DFT results

* CuSH [P21]: r2SCAN+rVV10 mean Bader basin volume (Cu) 14.3 Å³, mean Bader basin volume (H) 5.6 Å³, mean Bader basin volume (S) 22.4 Å³
* Y3Mg3Rh2Ag [#189]: DFT-r2SCAN mean Bader basin volume (Y) 17.1 Å³, mean Bader basin volume (Mg) 8.1 Å³, mean Bader basin volume (Rh) 38.0 Å³, mean Bader basin volume (Ag) 41.3 Å³